At the transition-state theory on r2SCAN+rVV10 (no better than guessing on published processes) level, the initial uptake of (diisopropylamino)silane with no inhibitor on clean Ru(0001) vs. amorphous SiO2 with 4.1 OH/nm² (10 Pa precursor partial pressure) (remark: this method missed its lab check on sticking probabilities; first steps on ideal surfaces, not a film's selectivity; one patch of a glass that a learned potential made; the reference surface relaxed to a lower form; the slab has a lower form; this approach missed its lab check on selectivity; uptake on Ru(0001) may be too high) shows an orders of magnitude by which uptake on Ru(0001) is faster than on SiO2 at 150 °C of 0.0, an orders of magnitude by which uptake on Ru(0001) is faster than on SiO2 at 250 °C of 0.4 and an orders of magnitude by which uptake on Ru(0001) is faster than on SiO2 at 350 °C of 1.2.